DFT results

When a substitutional W impurity in diamond-cubic germanium (Fd-3m) (at the measured lattice, charge -1, spin 1/2, about D2d symmetry, nucleus: W with 4 Ge at 2.44 to 2.45 Å, part of the defect and with the most spin) is calculated with PBEsol on HSE06 geometries, the Voronoi atomic spin population ρ is 0.754 electrons.

We ran LAK on r2SCAN geometries on an O atom (bonded to 4 In; 3.35 Å from the defect) at an O vacancy (charge 0; the missing O was bonded to 3 In and 1 Ga; nearest metals Ga at 1.7 Å, In at 1.9 Å, In at 2.4 Å, In at 2.9 Å and In at 3.5 Å) in amorphous In-Ga-Zn oxide (In:Ga:Zn = 10:1:1) (remark: such values missed their lab check; a learned potential made the glass; the sign means little, as η is near 1) and found that its nuclear quadrupole coupling constant C_Q of ¹⁷O is -2.30 MHz.

When gaseous Mo(C2H5)I3 is calculated with ωB97M-V//ωB97X-D3(BJ) (remark: the singlet is spin-contaminated, so the true gap may be twice this), the relative energy of the singlet (triplet taken as zero) is 33.5 kJ mol⁻¹.

When the gas-phase protolysis MoH2(EtCp)2 + HCl → MoH(EtCp)2Cl + H2 is calculated with transition-state theory with Eckart tunneling on PBE0-D3(BJ)//ωB97X-D3(BJ) (remark: the same calculation in ωB97M-V missed its lab check on rates), the log10 k_HPL at 100 °C (k in cm³/molecule/s) is -28.1, the log10 k_HPL at 200 °C (k in cm³/molecule/s) is -24.9, the log10 k_HPL at 300 °C (k in cm³/molecule/s) is -22.8 and the log10 k_HPL at 400 °C (k in cm³/molecule/s) is -21.3.